| Crystal | Space group | Method | Remark | Formation energy [eV per atom] |
|---|---|---|---|---|
| Zn3Si | #25 | LDA | doubtful: it includes the strain energy of another functional's geometry | 0.2 |
| Cs2Y2MgZnSe6 | #38 | vdW-DF3-opt2 | - | -1.5 |
| Pb3ZnS2Te2 | #160 | r²SCAN | - | -0.4 |
| Mg3Zn2S4Te | #1 | r2SCAN+D3(BJ)-ATM | doubtful: it includes the strain energy of another functional's geometry | -1.3 |
| Pb3Si4 | #166 | PBEsol | - | 0.4 |
| Au3NbS3Te | #160 | r²SCAN | - | -0.4 |
| GeMo3C3Sn | Amm2 | PET-OMat-S (machine-learned potential) | - | 0.6 |
| YScAl2N4 | #12 | RPA@r2SCAN | - | -1.5 |
| SrGaAlTe4 | #125 | PBEsol+D3(BJ) | - | -0.7 |
| Ba2RuCuN | #123 | HSE06 | doubtful: it includes the strain energy of another functional's geometry | -0.2 |
| Na2HgTe2 | #139 | HSE06 | - | -0.7 |
| V2Pd | #227 | HSE06 | doubtful: it includes the strain energy of another functional's geometry | -0.1 |
| BaSe2S | #9 | RPA@r2SCAN | doubtful: it includes the strain energy of another functional's geometry | -1.1 |
| La2O | P4/mmm | SevenNet-0 (machine-learned potential) | - | -1.9 |
| Nb3Mo3SnGe | #146 | PBEsol | - | -0.2 |
| CaFeOS | #36 | HSE06 | - | -2.0 |
| NaAgIn2Se3Te | #1 | MS2 | doubtful: it includes the strain energy of another functional's geometry | -0.6 |
| K2GeAs2 | #72 | rSCAN | doubtful: it includes the strain energy of another functional's geometry | -0.5 |
| AgScZr2 | #99 | LAK | doubtful: it includes the strain energy of another functional's geometry | 0.0 |
| SrCaGa2 | #38 | MS2 | doubtful: it includes the strain energy of another functional's geometry | -0.4 |
| W2HfSi2C5 | #156 | SevenNet-l3i5 (machine-learned potential) | - | 0.2 |
| PdAu7 | #225 | PBEsol | - | 0.0 |
| YNi3Cu2 | P6/mmm | SevenNet-l3i5 (machine-learned potential) | - | -0.3 |
| Y2Sc3N5 | R3m | MACE-MPA-0 (machine-learned potential) | - | -1.6 |
| SrCaAu2P2 | #44 | PBEsol | - | -0.9 |
| defect stannite ZnIn2Se4 | - | MACE-MPA-0 (machine-learned potential) | - | -0.6 |
| Mg6CuAg | #139 | PBEsol | - | -0.1 |
| Sc2CH2 | #164 | r2SCAN+D3(BJ) | - | -0.8 |
| Mg4Pd6SbAs | #12 | SevenNet-l3i5 (machine-learned potential) | - | -0.6 |
| ZrIr2In | Fm-3m | PBEsol | - | -0.5 |
| TaAu | #129 | PBEsol | - | -0.1 |
| ScAl3GeO8 | #8 | LDA | doubtful: it includes the strain energy of another functional's geometry | -3.1 |